We ran r2SCAN+rVV10 on tetragonal InAuI$_4$ (110) (No. 82) and found that its E$_{surf}$ is 0.19 J/m2.

We ran r2SCAN on orthorhombic HgCu$_2$Nd$_2$ (No. 65) and found that its average volume per atom is 22.6 Å³ per atom.